First-principles data

| compound | case | method | remark | result |
|---|---|---|---|---|
| C diffusion along the Σ11 (113)[1-10] symmetric tilt grain boundary in fcc Cu | - | RPBE | the same calculation in r2SCAN missed its lab check | E_m of interstitial C along [1-10] 1.11 eV; E_m of interstitial C along [33-2] 1.21 eV |
| C diffusion along the coincidence interface of Cu(111) with two sheets of graphene | supercell with 12:13 surface unit cells, rotation angle 16.1°, in-plane strains in graphene of -1.5% and -1.5% | r²SCAN+rVV10 | the same calculation in r2SCAN missed its lab check; an idealized interface | E_m of interstitial C along [-101] 0.36 eV; E_m of interstitial C along [1-21] 0.36 eV |
| C diffusion along the coincidence interface of Rh(111) with TiN(001) | coincidence-site match of 16:11 surface cells, θ = 4.3°, TiN strain 2.4%, -0.8% | PBEsol | the same calculation in r2SCAN missed its lab check; an idealized interface | E_m of interstitial C along [-101] 1.59 eV; E_m of interstitial C along [1-21] 1.59 eV |